DFT results

CdZnO₂ (P4̄m2) was studied in RPA@r2SCAN, where its mixing enthalpy with respect to F4̄3m ZnO and F4̄3m CdO equals 28.17 meV atom⁻¹.